Crystal  Space group  Case  Functional  Remark  Result
AlN(0001), with NH2 on three in four of the top Al atoms and NH3 on the rest  -  reaction N-H* + HfCp(OMe)3 → N-Hf(OMe)3* + CpH (HfCp(OMe)3 = (cyclopentadienyl)trimethoxohafnium), 1.00 nm² cell  r²SCAN+rVV10  not checked against measurements; the polar slab has an unscreened field  reaction energy (from the separated reactants to the adsorbed products) -0.95 eV; reaction energy (from the separated reactants to the separated products) -0.57 eV; reaction energy (from the separated reactants to the separated products, with the surface annealed) -0.71 eV; desorption energy of the gaseous product 0.38 eV
the gas-phase dissociative ionization e⁻ + Ir(acac)(CO) → Ir(CO)⁺ + acac + 2 e⁻  -  acac: acetylacetonato  B2GP-PLYP-D3(BJ)//ωB97X-D3(BJ)  not checked against measurements  thermochemical threshold energy at 0 K 12.46 eV
GaN  -  point defect Cu$_\text{Ga}$, charge 0, spin 1, about Cs symmetry, nucleus: Cu with 4 N at 1.96 to 1.99 Å, part of the defect and with the most spin  r²SCAN on HSE06 geometries  transition-metal guests' couplings missed their lab check; much of the isotropic part may be the PAW potential's error; the orbital term is left out, and may be large  isotropic ⁶³Cu hyperfine coupling a -185 MHz
2-atom Sn cluster on the Cu(100) surface  -  lowest total energy among the structures sampled, no cluster-surface reaction  DFT-PBEsol  the same calculation in r2SCAN+rVV10 missed its lab check  binding energy per atom against isolated adatoms (positive if bound) 0.07 eV; energy to detach one atom as an isolated adatom 0.14 eV
amorphous In-Ga-Zn-O (In:Ga:Zn = 2:1:2)  -  O atom (bonded to 1 In, 1 Ga and 1 Zn; 1.77 Å from the defect) at interstitial H (charge +1; as a hydroxyl; nearest metals Zn at 2.4 Å, In at 2.5 Å, Ga at 2.5 Å, Ga at 2.5 Å and Zn at 2.6 Å)  DFT (r2SCAN)  not checked against measurements; a learned potential made the glass; without the cell's charged background, about 0.2 eV higher per unit of positive charge; with the core hole its sign may differ  initial-state O 1s binding-energy shift (relative to its element's mean in the defect-free film) 0.26 eV; initial-state O 1s binding-energy shift (relative to the same atom without the defect) 0.23 eV
net process consuming one Ru(CH$_2$CHCHCH$_2$)(CO)$_3$(g) and 3/4 CH$_3$CH$_2$OH(g) and producing 1/4 CH$_2$CHCHCH$_2$(g), 3/4 CH$_3$CHO(g) and 3 CH$_2$CO(g) per atom of solid Ru deposited  -  -  CCSD(T) with measured sublimation enthalpies  -  reaction enthalpy at 298 K 3.54 eV
polar orthorhombic (space group No. 29) ZrO$_2$ co-substituted with Y (6.25% of cation sites) and Ge (3.12% of cation sites) plus compensating O-site vacancies (1.56% of O sites)  -  cell relaxed to zero stress, single Zr$_{29}$Y$_2$GeO$_{63}$ SQS, lowest-energy polarization inversion path found with no imposed uniformity, 32 f.u.  HSE06 on r²SCAN+rVV10 geometries  -  theoretical band gap (at the transition state) 5.2 eV
Rh(CH$_2$CHCH$_2$)$_3$* → Rh(CH$_2$CHCH$_2$)$_2$* + CH$_2$CHCH$_2$* on NH-precovered Rh(111) (5.7 NH/nm²)  -  supercell area of 1.57 nm²  RPBE//rev-vdW-DF2  any barrier to entering the layer is left out; no saddle, and the path may rise further  energy of the proposed path's top relative to the gas-phase reactant 1.84 eV
gaseous PbI4  -  name: lead tetraiodide  ωB97M-V//ωB97X-D3(BJ)  -  I 5p share of the extra electron's orbital in the relaxed anion 72 %; Pb 6s share of the extra electron's orbital in the relaxed anion 26 %; root-mean-square radius of the extra electron's orbital in the relaxed anion 3.1 Å
Sc$_5$Si$_3$  P6$_3$/mcm  -  rev-vdW-DF2  not checked against measurements  harmonic free energy of formation at 200 °C -0.781 eV/atom; harmonic free energy of formation at 300 °C -0.780 eV/atom; harmonic free energy of formation at 400 °C -0.778 eV/atom
amorphous Ga-Zn oxide (Ga:Zn = 1:1)  -  Ga atom (bonded to 4 O; 2.55 Å from the defect) at interstitial H (charge -1; as a hydroxyl; nearest metals Zn at 2.5 Å, Ga at 2.6 Å, Zn at 2.6 Å, Zn at 2.6 Å and Zn at 2.6 Å)  HSE06 on r²SCAN geometries  such values missed their lab check; a learned potential made the glass; it may ionize in a larger cell; metals trap two of the electrons, and in HSE06 such forms are almost never as stable as charge +1; includes a lasting rearrangement of the glass  quadrupole coupling C_Q of ⁷¹Ga -16.2 MHz
isolated neutral Cu–Ru atom pair  -  stationary Ru atom bombarded by Cu at the stated lab energy, classical treatment, repulsive wall only, lowest state found  scalar-relativistic r²SCAN  not checked against measurements  nuclear stopping cross section (at 163 eV) 302 eV Å²; nuclear stopping cross section (at 489 eV) 576 eV Å²; nuclear stopping cross section (at 1629 eV) 1080 eV Å²; nuclear stopping cross section (at 4886 eV) 1770 eV Å²
t-Hf$_{0.5}$Zr$_{0.5}$O$_2$ (101) slab in vacuum (P42/nmc, 5 cation layers)  -  orientation given in the axes of a 3.6 × 3.6 × 5.2 Å cell, Hf planes alternating with Zr planes, 4 H$_2$O per surface, in-plane cell area 45 Å²  r²SCAN+rVV10  not checked against measurements; it may have no barrier to the lower form; sensitive to the arrangement of H; only metastable; the k-mesh can miss a band edge  electron affinity (from the bulk band edge, face with the higher vacuum level) 0.97 eV; electron affinity (from the bulk band edge, face with the lower vacuum level) 0.95 eV
AlNi  Pm$\bar{3}$m  free-standing wire, 1.49 nm across and running along [111],, 74 atoms/cell, cell formula Al$_{37}$Ni$_{37}$  DFT (r2SCAN)  -  share of the bulk's bonds lost in the ideal cut (bonds of up to 2.97 Å) 16 %; share of undercoordinated atoms in the ideal cut 49 %
inward diffusion of O at the Al/Sc-terminated Al3Sc(111) surface  -  the most weakly bound atom of an adsorbed layer of 4.6 O atoms/nm² (4 per cell), with the others left on the surface, from its most stable site up to 2.15 Å deep to that 2.15 to 4.3 Å deep  r²SCAN+rVV10 + harmonic transition-state theory on rescaled rev-vdW-DF2 geometries and vibrations  not checked against measurements; a lower route may have been missed  log10 of the rate constant in s⁻¹ (200 °C) -0.1; log10 of the rate constant in s⁻¹ (300 °C) 2.2; log10 of the rate constant in s⁻¹ (400 °C) 3.8
the reaction cyclo[C(CH2CH3)(SiH)CHCHCHCH]* → cyclo[C(CH2CH3)(Si)CHCHCHCH]* + H* on Si-terminated IrSi(011) (axes b < a < c)  -  -  r²SCAN+rVV10//rev-vdW-DF2  the same calculation in rev-vdW-DF2 missed its lab check  activation barrier from the adsorbed reactant 0.38 eV
dissociative electron capture by gaseous GeF(OH)$_3$ to give Ge(OH)$_3$ + F⁻  -  -  B2GP-PLYP-D3(BJ)//ωB97X-D3(BJ)  not checked against measurements  thermochemical threshold energy at 0 K 2.12 eV
SiCl$_3$N(CH$_3$)$_2$/TiSi(210) (Si termination, lattice parameters b < c < a)  -  -  rev-vdW-DF2  -  shortest bond from adsorbate Cl to surface Ti 2.67 Å; longest C-N bond length within the adsorbate 1.46 Å; N-Si bond length within the adsorbate 1.69 Å; longest Si-Cl bond length within the adsorbate 2.11 Å
the reaction Ir(acac)2* → Ir(acac)* + acac* on Al/Ir-terminated IrAl(110)  -  acac: acetylacetonate  rev-vdW-DF2  this method missed its lab check; DFT didn't follow the whole path  activation barrier from the adsorbed reactant 1.60 eV
isolated neutral Cr–Pd atom pair  -  lowest state identified, spin-unrestricted SCF  scalar-relativistic r²SCAN  -  expectation value of S² (1.2 Å apart) 2.01; expectation value of S² (1.3 Å apart) 2.01; expectation value of S² (1.4 Å apart) 6.02; expectation value of S² (1.5 Å apart) 6.16; expectation value of S² (1.6 Å apart) 6.16; expectation value of S² (1.8 Å apart) 6.19
first transition state in the aqueous cleavage of the Si-H bond of Si(BH3⁻)(SiH3)(OH)-H (a cluster model of silicon with boron) by F⁻  -  3 further explicit waters, etchant at 1 mol/L, associative path; at this point: Si-F forms  B3LYP-D4/C-PCM  continuum solvation is poor at so high a charge  Si-H distance (bond to the leaving group) 1.579 Å; magnitude of the imaginary frequency 108 cm-1; Si-F distance (forming bond) 2.168 Å; angle between the forming bond and the bond to the leaving group 166 degrees
amorphous In2O3  -  In atom (bonded to 5 O; 3.42 Å from the defect) at an O vacancy (charge +2; the missing O was bonded to 3 In; nearest metals In at 2.2 Å, In at 2.6 Å, In at 2.7 Å, In at 3.4 Å and In at 3.7 Å)  DFT (r2SCAN)  such values missed their lab check, which had only other elements; a learned potential made the glass; includes a lasting rearrangement of the glass  quadrupole coupling C_Q of ¹¹⁵In -301 MHz; field-gradient asymmetry η 0.50
(111)-oriented cubic L12 Al$_3$Zr at a coverage of one fluorine adatom per cell  -  lateral cell area of 116 Å²  DFT (r2SCAN)  -  mean Al-F bond length between added atoms and the substrate 1.80 Å; mean Zr-F bond length between added atoms and the substrate 2.29 Å
surface reaction SiClI$_2$_ads → SiI$_2$_ads + Cl_ads on CoSi(100), Co/Si termination  -  -  harmonic transition-state theory on optB88-vdW//rev-vdW-DF2  the same calculation in rev-vdW-DF2 missed its lab check on barriers  log10 of the forward rate constant in s⁻¹ (200 °C) 7.5; log10 of the forward rate constant in s⁻¹ (300 °C) 8.4; log10 of the forward rate constant in s⁻¹ (400 °C) 9.0; log10 of the backward rate constant in s⁻¹ (300 °C, per site at unit coverages) 7.7
baddeleyite (ZrO$_2$)  -  (Si$_\text{Zr}$ + V$_\text{O}$) complex, lowest-energy structure taken separately for each charge  hybrid DFT (HSE06)  not checked against measurements  relaxation volume (charge +2, Fermi level at the valence band top) -1.4 Å³; relaxation volume (charge +2, Fermi level at the conduction band bottom) -2.6 Å³; slope of the formation energy with tensile biaxial strain in the (001) plane (charge +2, Fermi level at the valence band top) 213 meV/%; slope of the formation energy with tensile strain under uniaxial stress along [100] (charge +2, Fermi level at the valence band top) 72 meV/%
gas-phase reaction Mo(CO)5 + Si(OH)(NH2)3 → MoH(OSi(NH2)3)(CO)5  -  second reactant: a molecular model of a silanol on nitride; surface modeled: silicon nitride  ωB97X-D3(BJ)  -  activation entropy at 298 K and 1 bar (from separated reactants, singlet path) -176.2 J/(mol K); zero-point contribution to the activation enthalpy (from separated reactants, singlet path) -10.6 kJ/mol
freestanding (111)-oriented HfO$_2$ thin film 5 cation layers thick, cut from the ferroelectric orthorhombic Pca2_1 phase  -  polar c axis, 45 Å² surface cell with 2 H$_2$O adsorbed per face and 1 H⁺ moved from the P+ face to the P− face  r²SCAN+rVV10  not checked against measurements  mean bond length of O bound to 3 cations (at the polarization's positive face) 2.15 Å; mean Bader charge of O bound to 3 cations (at the polarization's positive face) -1.32 e; mean bond length of O bound to 4 cations (at the polarization's positive face) 2.17 Å; mean Bader charge of O bound to 4 cations (at the polarization's positive face) -1.33 e; mean bond length of OH bound to 2 cations (at the polarization's positive face) 2.24 Å; mean Bader charge of OH bound to 2 cations (at the polarization's positive face) -0.70 e
surface reaction CH$_3$CHO_ads → CH$_3$CO_ads + H_ads on RhAl(110), Al/Rh termination  -  -  rev-vdW-DF2  not checked against measurements  reaction energy (each species adsorbed separately) -0.46 eV
Ir(CH$_2$CHCH$_2$)(CO)$_3$ + O → Ir(CH$_2$CCH$_2$)(CO)$_3$ + OH reaction with all species adsorbed on Ir(211)  -  -  rev-vdW-DF2  this method missed its lab check; the barrier may be far too high, as the path may not begin at the reactant's lowest pose; probably too high; only an estimate, as no saddle converged  activation barrier from the separately adsorbed reactants 0.71 eV
amorphous InZnO_x (In/Zn = 1/3)  -  O atom (bonded to 3 In and 1 Zn; 3.63 Å from the defect) at an O vacancy holding one H (charge +1; as H on metal; the missing O was bonded to 1 In and 3 Zn; nearest metals Zn at 2.0 Å, Zn at 2.0 Å, In at 2.4 Å, Zn at 2.4 Å and Zn at 3.2 Å)  LAK on r²SCAN geometries  such values missed their lab check; a learned potential made the glass  quadrupole coupling C_Q of ¹⁷O 3.01 MHz
amorphous SiO2 with 4.1 OH per nm²  -  reaction Ru(tmm)(CO)3 → Ru(tmm)(CO)2* + CO (Ru(tmm)(CO)3 = tricarbonyl(trimethylenemethane)ruthenium) at a full inhibitor layer of butyltrihydroxysilane (bound by Si(nBu)(OH)3 + H* → SiC4H11O2* + H2O; 2.8 per nm²), 1.45 nm² cell  optB88-vdW//r²SCAN+rVV10  not checked against measurements; from a constrained structure, not a true saddle; one patch of a glass that a learned potential made; the slab has a lower form  transition-state energy (relative to the separated reactants) 2.56 eV; activation barrier (from the adsorbed state) 3.47 eV; shift of the transition-state energy by the inhibitor (inhibited less uninhibited surface, each at its best site) 1.86 eV
(2×1)-reconstructed Si(100) surface with each dimer atom capped by a single Cl  -  etch step (*Si)2(*SiCl)SiCl + HCl(g) → (*Si)(*SiCl)SiCl2 + *SiH (HCl breaking the Si-Si back bond; biaxially strained by +2%), cell area 1.23 nm²  HSE06-D3(BJ)//r²SCAN+rVV10  its k-points omit Γ, so the gap may be too wide  theoretical gap of the thin slab with its surface states (before the step) 1.91 eV; highest occupied level of the slab (before the step, relative to vacuum) -6.70 eV; lowest unoccupied level of the slab (before the step, relative to vacuum) -4.79 eV; theoretical gap of the thin slab with its surface states (at the transition state) 1.91 eV; theoretical gap of the thin slab with its surface states (with the products adsorbed) 2.02 eV